Computed values

Crystal; Space group; Case; Theory; Remark; Result
zinc-blende InP; F-43m; magnesium-phosphorus pair (Mg(In)–P(In)), charge +1, Cs symmetry, local vibrational mode: the 3rd highest of 12 found about its light atoms; r2SCAN meta-GGA; further local modes may be missing; Δω_harm (²⁴Mg → ²⁶Mg at the defect Mg) -6.7 1/cm
wurtzite GaN; -; boron-beryllium pair (B(Ga)–Be(Ga)), charge 0, Cs symmetry, local vibrational mode: the 10th highest of 11, in a phonon gap; r2SCAN meta-GGA; its lab check passed, but had no case like this; change in harmonic wavenumber when the defect's boron-11 atom is replaced by boron-10 1.8 1/cm
4H-SiC; P63mc; carbon-titanium pair (C(Si)–Ti(Si)), 4H polytype, charge -1, C1 symmetry, local vibrational mode: the 2nd highest of 5, mostly of atoms other than the defect's C, in a phonon gap; r2SCAN meta-GGA; its lab check passed, but had no case like this; "¹²C→¹³C isotope shift of the harmonic frequency for the defect's C atom -1.4 1/cm; ¹²C→¹³C isotope shift of the harmonic frequency for one C atom 1.66 Å from the defect's C -10.0 1/cm"